K2Hg(NO3)2 [C2/m] was studied in r²SCAN, where its conduction-band effective mass at 7° from the c axis equals 1.6 m_0, its electron mass parallel to the b-axis equals 1.9 m_0 and its electron effective mass at 7° from the normal to the bc plane equals 3.4 m_0.